Calculated properties

A15 PdV$_3$ by DFT (PBEsol) → B$_0$ 216 GPa
Ge$_2$NiTa$_2$Zr$_4$ (space group Amm2, No. 38) by PET-OMat-S (machine-learned potential) → B$_0$ 140 GPa
GaI$_4$K$_2$Na (space group P2/m, No. 10) by PET-OMat-S (machine-learned potential) → B$_0$ 13 GPa
Fe$_3$Mn (space group P6$_3$/mmc, No. 194) by SevenNet-0 (machine-learned potential) → B$_0$ 130 GPa
ordered AgAlSTe$_{0.5}$Se$_{0.5}$ (space group P1, No. 1) by r2SCAN meta-GGA → B$_0$ 59 GPa
IrNb$_5$Rh$_4$ (space group P4/mmm, No. 123) by SevenNet-0 (machine-learned potential) → B$_0$ 228 GPa
AgCa$_2$In (space group Pmma, No. 51) by DFT (PBEsol) → B$_0$ 40 GPa
MgRh$_5$Ta$_4$ (space group P4/mmm, No. 123) by DFT (PBEsol) → B$_0$ 208 GPa